corundum (aluminum(III) oxide), molybdenum replacing aluminum (Mo_Al), charge 0, spin 3/2, about C3 symmetry, nucleus: O with 3 Al at 1.82 to 1.97 Å and 1 Mo at 2.03 Å, 2.03 Å from the atom with the most spin, mean of 3 alike | DFT-HSE06 | isotropic ¹⁷O hyperfine constant A_iso: -0.33 MHz | uniaxial hyperfine constant b of the oxygen-17 nucleus (A∥ = a + 2b): 2.11 MHz | CQ(¹⁷O): 2.19 MHz | nuclear quadrupole coupling asymmetry η: 0.49 | N↑ − N↓ in the atom's Voronoi cell: 0.103 electrons | p-orbital spin population in the atom's PAW sphere: 0.031 electrons
rutile TiO2 (P42/mnm), Mn on Ti's site, charge 0, spin 3/2, about D2h symmetry, nucleus: O with 1 Mn at 1.93 Å and 2 Ti at 1.94 to 1.99 Å, 1.93 Å from the atom with the most spin, mean of 2 alike | DFT-HSE06 | isotropic ¹⁷O hyperfine constant A_iso: 2.98 MHz | uniaxial hyperfine constant b of the oxygen-17 nucleus (A∥ = a + 2b): 2.43 MHz | CQ(¹⁷O): -4.37 MHz | nuclear quadrupole coupling asymmetry η: 0.50 | N↑ − N↓ in the atom's Voronoi cell: -0.009 electrons | s-projected spin magnetization within the atom's PAW sphere: -0.001 electrons
monoclinic zirconium(IV) oxide, fluorine-nitrogen pair (F_O–N_O), charge +1, spin 1/2, on the O site with 3 Zr at a mean 2.09 Å and the O site with 3 Zr at a mean 2.09 Å, about C1 symmetry, nucleus: O with 3 Zr at 2.04 to 2.18 Å, 2.73 Å from the atom with the most spin | PBEsol on HSE06 geometries (remark: this charge is never the stable one) | isotropic ¹⁷O hyperfine constant A_iso: -12.6 MHz | uniaxial hyperfine constant b of the oxygen-17 nucleus (A∥ = a + 2b): -8.25 MHz | N↑ − N↓ in the atom's Voronoi cell: 0.052 electrons
hafnium zirconate (Pc), tungsten-vacancy pair (W_Hf–V_O), polar orthorhombic phase, Hf and Zr in alternate (001) planes, charge -1, spin 1/2, on the O site with 1 Hf and 2 Zr at a mean 2.11 Å, about C1 symmetry, nucleus: O with 2 Zr at 2.02 to 2.19 Å and 1 Hf at 2.11 Å, 3.56 Å from the atom with the most spin | DFT-HSE06 (remark: this charge is never the stable one; the ground state is unsure) | isotropic ¹⁷O hyperfine constant A_iso: -4.31 MHz | uniaxial hyperfine constant b of the oxygen-17 nucleus (A∥ = a + 2b): -1.57 MHz | CQ(¹⁷O): 1.38 MHz | nuclear quadrupole coupling asymmetry η: 0.60 | N↑ − N↓ in the atom's Voronoi cell: 0.015 electrons | s-projected spin magnetization within the atom's PAW sphere: 0.001 electrons
monoclinic hafnium(IV) oxide (P2₁/c), strontium-vacancy pair (Sr_Hf–V_O), charge -1, spin 1/2, on the O site with 3 Hf at a mean 2.08 Å, about C1 symmetry, nucleus: O with 4 Hf at 2.15 to 2.29 Å, 2.15 Å from the atom with the most spin | r2SCAN on HSE06 geometries (remark: in a test radical the isotropic part was over 25% off the all-electron value) | isotropic ¹⁷O hyperfine constant A_iso: -25.3 MHz | uniaxial hyperfine constant b of the oxygen-17 nucleus (A∥ = a + 2b): -2.39 MHz
B1 magnesium monoxide, technetium replacing magnesium (Tc_Mg), charge +3, spin 1, about D4h symmetry, nucleus: O with 1 Tc at 1.93 Å and 5 Mg at 2.18 to 2.36 Å, 1.93 Å from the atom with the most spin, mean of 4 alike | r2SCAN on HSE06 geometries (remark: in a test radical the isotropic part was over 25% off the all-electron value) | isotropic ¹⁷O hyperfine constant A_iso: -3.68 MHz | uniaxial hyperfine constant b of the oxygen-17 nucleus (A∥ = a + 2b): -6.46 MHz
hexagonal germanium(IV) oxide, aluminum-phosphorus pair (Al_Ge–P_Ge), charge +1, spin 1/2, about C1 symmetry, nucleus: O with 1 Al at 1.71 Å and 1 Ge at 1.73 Å, 2.7 Å from the atom with the most spin | PBEsol on HSE06 geometries (remark: HSE06, which gave the structure, may spread the hole too far) | isotropic ¹⁷O hyperfine constant A_iso: -8.77 MHz | uniaxial hyperfine constant b of the oxygen-17 nucleus (A∥ = a + 2b): -27.5 MHz | CQ(¹⁷O): -4.58 MHz | N↑ − N↓ in the atom's Voronoi cell: 0.181 electrons
β-gallium sesquioxide, fluorine-iron pair (F_O–Fe_Ga), charge +1, spin 5/2, on the O site with 3 Ga at a mean 1.91 Å and the Ga site with 6 O at a mean 2.00 Å, about C1 symmetry, nucleus: O with 3 Ga at 1.89 to 2.05 Å and 1 Fe at 2.10 Å, 2.1 Å from the atom with the most spin | PBEsol on HSE06 geometries | isotropic ¹⁷O hyperfine constant A_iso: -9.60 MHz | uniaxial hyperfine constant b of the oxygen-17 nucleus (A∥ = a + 2b): -2.37 MHz | CQ(¹⁷O): -2.50 MHz | N↑ − N↓ in the atom's Voronoi cell: 0.091 electrons
A-lanthanum sesquioxide, zirconium-oxygen pair (Zr_La–Oᵢ), charge +2, spin 1/2, about C1 symmetry, nucleus: O with 4 La at 2.37 to 2.40 Å, 2.76 Å from the atom with the most spin | DFT-HSE06 | isotropic ¹⁷O hyperfine constant A_iso: -5.80 MHz | uniaxial hyperfine constant b of the oxygen-17 nucleus (A∥ = a + 2b): -6.10 MHz | CQ(¹⁷O): -0.41 MHz | nuclear quadrupole coupling asymmetry η: 0.31 | N↑ − N↓ in the atom's Voronoi cell: 0.034 electrons | s-projected spin magnetization within the atom's PAW sphere: 0.001 electrons
hafnium(IV) silicate (I4₁/amd), nitrogen-phosphorus pair (N_O–P_Si), charge +1, spin 1/2, about Cs symmetry, nucleus: O with 1 P at 1.54 Å and 2 Hf at 2.21 to 2.36 Å, 2.66 Å from the atom with the most spin, mean of 2 alike | r2SCAN on HSE06 geometries (remark: in a test radical the isotropic part was over 25% off the all-electron value) | isotropic ¹⁷O hyperfine constant A_iso: -3.98 MHz | uniaxial hyperfine constant b of the oxygen-17 nucleus (A∥ = a + 2b): -6.11 MHz